Computed values

* RbAgSeTe₂ (space group C2/c): r2SCAN+D4+SOC (remark: doubtful: it includes the strain energy of another functional's geometry) E_form -0.43 eV/atom